{"formula": "ordered Zr0.75Ti0.25O2", "sg": "I-42m", "xc": "MACE-MPA-0+D3(BJ) (machine-learned potential)", "formation energy from the elements [eV/atom]": -3.48}
{"formula": "Sc2InBi3", "sg": "P-6m2", "xc": "PET-OMat-S (machine-learned potential)", "K0 [GPa]": 43}